DFT results

RhIr2Te3Cl3 in C2/m by r²SCAN+D4 => V/N 23.8 Å^3/atom
SrGa2As2 in P2/m by r²SCAN => theoretical density 5.13 g/cm3, formation energy with respect to competing phases -21 meV/atom, cohesive energy E_c 3.43 eV atom⁻¹ [measured: density 5.175 g/cm³ (monoclinic, 200 K, X-ray density)]
CuTaS2 in P63mc by r²SCAN+rVV10 => theoretical density 8.00 g/cm3, formation energy with respect to competing phases 47 meV/atom, cohesive energy E_c 5.58 eV atom⁻¹, DOS at E_F 0.02 per eV per atom
LiCoAlF6 in R3 by r²SCAN+U => formation energy -3.20 eV atom⁻¹